First-principles data

Fr2MnF6 in Fm-3m
functional: r2SCAN + SOC
orbital moments (spins along a, Mn): -0.017 μB